DFT results

formula & space group & theory & result \\
\hline
NiFeGe & P21/m & DFT-r2SCAN & Fe 3d electron count per atom (filled states) 6.8; Fe 3d-band center vs. E_F (occupied states) -2.95 eV; Ni 3d electron count per atom (filled states) 8.9; Ni 3d-band center vs. E_F (occupied states) -2.28 eV; Ge 4s electron count per atom (filled states) 1.5; Ge 4s-band center vs. E_F (occupied states) -9.61 eV \\
C7H7ClN4 & P21/c & r2SCAN+rVV10 & C 2p electron count per atom (filled states) 2.6; DOS-weighted average of E − E_VBM over occupied C 2p states -5.65 eV; H 1s electron count per atom (filled states) 0.6; DOS-weighted average of E − E_VBM over occupied H 1s states -6.42 eV; N 2p electron count per atom (filled states) 3.3; DOS-weighted average of E − E_VBM over occupied N 2p states -4.51 eV \\
IrSrGeSi2 & I4mm & DFT-r2SCAN & Si 3p electron count per atom (filled states) 2.8; Si 3p-band center vs. E_F (occupied states) -3.69 eV \\
C5H7BrO2Pd & P-1 & r2SCAN+rVV10 & Pd 4d electron count per atom (filled states) 8.9; DOS-weighted average of E − E_VBM over occupied Pd 4d states -1.47 eV; H 1s electron count per atom (filled states) 0.7; DOS-weighted average of E − E_VBM over occupied H 1s states -5.61 eV; C 2p electron count per atom (filled states) 2.7; DOS-weighted average of E − E_VBM over occupied C 2p states -5.20 eV \\
HfZr2Co4As4 & Pm & DFT-r2SCAN & As 4s electron count per atom (filled states) 1.5; As 4s-band center vs. E_F (occupied states) -12.29 eV; As 4p electron count per atom (filled states) 3.8; As 4p-band center vs. E_F (occupied states) -4.51 eV \\
Ni4V3As4 & Pm & DFT-r2SCAN & V 3d electron count per atom (filled states) 4.0; V 3d-band center vs. E_F (occupied states) -2.02 eV; Ni 3d electron count per atom (filled states) 8.8; Ni 3d-band center vs. E_F (occupied states) -2.54 eV; As 4s electron count per atom (filled states) 1.6; As 4s-band center vs. E_F (occupied states) -12.46 eV \\
Ba5SiAt4 & I4/m & r2SCAN+rVV10 & Ba 5p electron count per atom (filled states) 5.9; Ba 5p-band center vs. E_F (occupied states) -15.02 eV; Si 3p electron count per atom (filled states) 4.4; Si 3p-band center vs. E_F (occupied states) -1.28 eV; At 6p electron count per atom (filled states) 5.7; At 6p-band center vs. E_F (occupied states) -5.21 eV \\
C4H10N2 & P21/c & r2SCAN+rVV10 & C 2p electron count per atom (filled states) 2.8; DOS-weighted average of E − E_VBM over occupied C 2p states -5.36 eV; H 1s electron count per atom (filled states) 0.7; DOS-weighted average of E − E_VBM over occupied H 1s states -5.54 eV; N 2p electron count per atom (filled states) 3.8; DOS-weighted average of E − E_VBM over occupied N 2p states -4.05 eV \\
BiCuRh2 & Fm-3m & DFT-r2SCAN & Bi 6p electron count per atom (filled states) 3.1; Bi 6p-band center vs. E_F (occupied states) -5.01 eV \\
RaGa(BO3)F2 & P63/m & DFT-r2SCAN & O 2p electron count per atom (filled states) 5.0; DOS-weighted average of E − E_VBM over occupied O 2p states -2.09 eV; F 2p electron count per atom (filled states) 5.7; DOS-weighted average of E − E_VBM over occupied F 2p states -2.38 eV \\
AlPtTa2 & P4mm & DFT-r2SCAN & Ta 5d electron count per atom (filled states) 4.0; Ta 5d-band center vs. E_F (occupied states) -2.11 eV; Pt 5d electron count per atom (filled states) 9.0; Pt 5d-band center vs. E_F (occupied states) -4.46 eV; Al 3p electron count per atom (filled states) 2.3; Al 3p-band center vs. E_F (occupied states) -4.35 eV \\
IrRuSnO6 & P42nm & DFT-r2SCAN & Sn 5s electron count per atom (filled states) 0.7; DOS-weighted average of E − E_VBM over occupied Sn 5s states -7.85 eV; Sn 5p electron count per atom (filled states) 0.8; DOS-weighted average of E − E_VBM over occupied Sn 5p states -6.07 eV; Ru 4d electron count per atom (filled states) 5.9; DOS-weighted average of E − E_VBM over occupied Ru 4d states -3.45 eV \\
Zn4Au4Mg3 & Immm & DFT-r2SCAN & Au 5d electron count per atom (filled states) 9.8; Au 5d-band center vs. E_F (occupied states) -5.15 eV; Zn 3d electron count per atom (filled states) 10; Zn 3d-band center vs. E_F (occupied states) -7.56 eV \\
LiYGa4 & P-6m2 & DFT-r2SCAN & Y 4d electron count per atom (filled states) 2.2; Y 4d-band center vs. E_F (occupied states) -3.15 eV; Ga 4s electron count per atom (filled states) 1.0; Ga 4s-band center vs. E_F (occupied states) -7.50 eV; Ga 4p electron count per atom (filled states) 2.3; Ga 4p-band center vs. E_F (occupied states) -3.61 eV \\
CuBa3Sb2O9 & Cc & r2SCAN+U & Sb 5p electron count per atom (filled states) 1.1; DOS-weighted average of E − E_VBM over occupied Sb 5p states -4.90 eV; O 2p electron count per atom (filled states) 5.2; DOS-weighted average of E − E_VBM over occupied O 2p states -2.31 eV \\
SnNi21B20 & Pm-3m & DFT-r2SCAN & B 2p electron count per atom (filled states) 2.8; B 2p-band center vs. E_F (occupied states) -5.96 eV \\